| Compound | Symmetry | System | Functional | Density of states within about 0.4 eV of the Fermi energy [states/eV per atom] |
|---|---|---|---|---|
| TaSn3Se8 | P-3m1 | on the lattice of TaSn3S8 | rev-vdW-DF2 | 0.240 |